{"formula": "Al(acac)I adsorbed on Al-terminated NiAl(100)", "case": "acac: acetylacetonate", "xc": "rev-vdW-DF2", "smallest bond length between C of the adsorbate and Al of the surface [Å]": 2.07, "smallest bond length between O of the adsorbate and Al of the surface [Å]": 1.83, "longest Al-C bond length in the adsorbate [Å]": 2.46, "maximum C-C bond length within the adsorbate [Å]": 1.52, "intramolecular Al–O bond length of the adsorbed species [Å]": 1.83, "intramolecular C–O bond length of the adsorbed species [Å]": 1.60}